Computed values

Q: What does transition-state theory on r2SCAN+rVV10 give for the etch step (*NH)3SiF + HF(g) → (*NH)2SiF2 + *NH2 (HF breaking the Si-N back bond; NH in place of three of the site's O neighbours) on hydroxylated α-cristobalite SiO<sub>2</sub>(101) with 4.9 single silanols per nm² (1.63 nm² cell) (remark: this method missed its lab check on barriers)?
A: The log10 of the rate of crossing the barrier in s⁻¹ (from the gas at 1 Torr, per free site, 250 °C) is -1.7, the log10 of the rate of crossing the barrier in s⁻¹ (from the gas at 1 Torr, per free site, 600 °C) is -0.1, the log10 of the rate constant of crossing the barrier in s⁻¹ (from the adsorbed state, 25 °C) is -5.4, the log10 of the rate constant of crossing the barrier in s⁻¹ (from the adsorbed state, 250 °C) is 2.0 and the log10 of the rate constant of crossing the barrier in s⁻¹ (from the adsorbed state, 600 °C) is 5.9.

Q: What does transition-state theory on HSE06-D3(BJ)//r2SCAN+rVV10 give for the reaction GeH4(g) → GeH3* + H* (dissociative adsorption) at two neighbouring rebonded atoms at a step's foot (bare Si and bare Si) on otherwise H-covered Si(001)-(2×1) with SB steps (rebonded) (4.73 nm² cell) (remark: r2SCAN+rVV10 missed its lab check on barriers)?
A: The log10 of the rate of crossing the barrier in s⁻¹ (from the gas at 1 Torr, per free site, 400 °C) is 4.3, the log10 of the rate of crossing the barrier in s⁻¹ (from the gas at 1 Torr, per free site, 600 °C) is 4.0, the log10 of the rate of crossing the barrier in s⁻¹ (from the gas at 1 Torr, per free site, 800 °C) is 3.9 and the log10 of the rate of crossing the barrier in s⁻¹ (from the gas at 1 Torr, per free site, 1000 °C) is 3.8.